Q: What does HSE06 hybrid DFT give for a Cl-on-Se substitution (Cl_Se) (site 2 of 2) in Pb₃S₂Se [Cm] (1 in 6)?
A: The theoretical max. energy gap near EF is 0.901 eV and the theoretical E_LUMO − E_HOMO is 0.000 eV.

Task: estimate the AM05 result for neutral antisite S on the As sublattice (S_As) in ScAsS [P4/nmm] (48-atom cell, from the pure elements) (remark: doubtful: it includes the strain energy of another functional's geometry).
Answer: formation energy 0.1 eV

Task: estimate the HSE06 hybrid DFT result for a (112̄0)-oriented surface of LaYNi₄Sn₂ [P6̄m2] (10.9 Å film).
Answer: theoretical band gap 0.0 eV

Task: estimate the HSE12 result for Cr₆N₂AsP [I4̄2m].
Answer: theoretical band gap 0.0 eV

Task: estimate the r2SCAN meta-GGA result for a (100)-oriented surface of Ga₃NP₂ [I4̄m2] (5.5 Å film).
Answer: electron affinity (EA) 4.7 eV

Q: What does HSE06 hybrid DFT give for a neutral Sc-site vacancy (V_Sc) (14-fold site) in Sc₃Rh₇P₄ [C2/m] (28-atom cell, from the pure elements) (remark: doubtful: it includes the strain energy of another functional's geometry)?
A: The formation energy is 4.1 eV.

Q: What does r2SCAN meta-GGA give for Y4Se3O2 [C2/m]?
A: The lattice constant a is 12.71 Å, the b lattice parameter is 3.869 Å and the unit-cell edge length c is 8.726 Å.

Q: What does DFT (PBEsol) give for MgGa8 [I4/mmm]?
A: The volume per atom is 18 A^3/atom.